{"compound": "TmMgGa", "space_group": "P-62m", "system": "(11-20) surface", "method": "r2SCAN", "specific surface energy [J/m2]": 1.30}
{"compound": "C40 TaSi₂(0001) surface", "space_group": "P6₄22, No. 181", "method": "r2SCAN", "specific surface energy [J/m2]": 2.51}